DFT results

Task: estimate the HSE06-D3(BJ)//r2SCAN+rVV10 result for the reaction O-H* + O-Sn(NMe2)3* → (O)2Sn(NMe2)2* + HNMe2 (later ligand exchange; following O-H* + Sn(NMe2)4 → O-Sn(NMe2)3* + HNMe2; the grafted Sn is bonded to one O of the surface) on α-cristobalite SiO2(101) at a hydroxyl coverage of 4.9 nm⁻² (one OH per silanol Si) (cell area 1.63 nm²) (remark: the saddle covers only a later part of the step).
Answer: calculated thin-slab E_g at the TS including surface states 3.89 eV